Simulation summary

Task: estimate the RPBE on r²SCAN geometries result for one impact of a neutral 25 eV Ar atom on Si(100)-(2×1), with one H on each dimer atom, after adding 2.5 HCl per nm² (incident along the normal, on a line that passes 0.89 Å from H 0.8 Å below the top and 0.40 Å from Si 2.1 Å below the top, slab at 0 K) (remark: not checked against measurements; a longer run might end differently; one trajectory, not a mean).
Answer: post-impact energy of the relaxed slab and all species leaving it, kinetic energy excluded, with respect to the original slab and the isolated projectile 3.13 eV